formula; case; method; remark; E_KS(H, occupied) − E_C at charge state -1 [eV]
H_i defect in amorphous In-Ga-Sn oxide, cation ratio In:Ga:Sn = 1:1:1; mean across sites; HISS; "a learned potential made the glass; leaves out levels buried in the valence band, so may be too shallow"; -2.69